Calculated properties

Q: What does PET-OMat, anharmonic (SCPH), on a structure that the potential relaxed and DFT didn't give for CdGe4Te5 (I4/m) (temperature: 600)?
A: The lowest static frequency in the superlattice at 600 K by SCPH in a learned potential is -26 cm⁻¹, the static frequency of the softest mode that doubles the cell at 600 K by SCPH in a learned potential is 23 cm⁻¹, the static frequency of the lowest optical mode at Γ at 600 K by SCPH in a learned potential is -26 cm⁻¹, the static frequency of the lowest optical mode at Γ, if it's polar, at 600 K by SCPH in a learned potential is -26 cm⁻¹, the anharmonicity σ at 600 K by SCPH in a learned potential is 0.64 and the volume at 600 K by SCPH in a learned potential is 28.93 Å³ per atom.